amorphous InGaZnO4 (cooled at 3 K/ps), O atom (bonded to 1 In, 1 Ga and 1 Zn; 2.79 Å from the defect) at an O vacancy holding one H (charge +1; as H on metal; the missing O was bonded to 1 In, 1 Ga and 2 Zn; nearest metals Zn at 1.7 Å, Zn at 1.8 Å, Ga at 2.1 Å, In at 3.0 Å and Zn at 3.2 Å) | r2SCAN meta-GGA (remark: not checked against measurements; a learned potential made the glass; includes a lasting rearrangement of the glass; without the cell's charged background, about 0.2 eV higher per unit of positive charge; with the core hole its sign may differ) | initial-state O 1s core-level binding energy shift relative to the O average in the defect-free film: 0.04 eV | O 1s binding energy shift without final-state effects, relative to the same atom in the absence of the defect: 0.30 eV